formula  symmetry  case  functional  remark  energy relative to the P3m1 ordering [meV/atom]
ordered MoS$_{1.5}$Se$_{0.5}$  P$\bar{3}$m1, No. 164  P-3m1 order with 20% unlike pairs  DFT-LDA  doubtful: it includes the strain energy of another functional's geometry  0.768
YScInN$_3$  P$\bar{3}$m1, No. 164  P-3m1 order with 0% unlike pairs  LAK  doubtful: it includes the strain energy of another functional's geometry  -0.169
ordered WS$_{1.5}$Se$_{0.5}$  P$\bar{6}$m2, No. 187  P-6m2 order with 15% unlike pairs  DFT-LDA  doubtful: it includes the strain energy of another functional's geometry  2.196
Zr$_2$CN  R$\bar{3}$m, No. 166  -  LAK  doubtful: it includes the strain energy of another functional's geometry  -16.62